hybrid DFT (HSE06) predicts that S_{N}-Fe_{Ga} in wurtzite gallium mononitride (charge 0, spin 2, about Cs symmetry, nucleus: Ga with 4 N at 1.91 to 1.97 Å, 3.23 Å from the atom with the most spin, mean of 2 alike) has a nuclear quadrupole coupling constant (NQCC) of gallium-69 of -10.7 MHz, an asymmetry parameter η of 0.83, a site spin magnetisation (Voronoi-cell integration) of 0.007 electrons, a spin-up minus spin-down s occupation in the atom's PAW sphere of 0.002 electrons, a PAW-sphere p spin population of the atom of 0.003 electrons and an atomic d spin population ρ_d (PAW sphere) of 0.003 electrons.